{"formula": "AlN(10-10) (clean surface)", "case": "surface N atom (bonded to 3 Al, and to Cl of the adsorbate; level with the adsorbate-free surface's top heavy atom) beside reacted Cl2 (split into Cl (on Al) and Cl (on N)), coverage 1.08 per nm²", "xc": "r²SCAN ΔSCF on r²SCAN+rVV10 geometries", "remark": "its lab check passed, but had no case like this; other products may be lower", "initial-state part of the N 1s shift (relative to the substrate's own line) [eV]": 2.12}
{"formula": "O-terminated TiN(111) (1 ML of O on the sites of the next N layer, with H on one third of the O atoms)", "case": "N atom (in C11H24HfN3, which has no bond to the surface; bonded to H, 2 C and Hf; donating 2 H bonds to O) of reacted HfCp(NMe2)3 (turned into C11H24HfN3 (with H from the slab, with no bond to the surface)), coverage 0.62 per nm²", "xc": "r²SCAN ΔSCF on r²SCAN+rVV10 geometries", "remark": "its lab check passed, but had no case like this; an idealized termination; other products may be lower", "initial-state part of the N 1s shift (relative to the substrate's own line) [eV]": 2.26}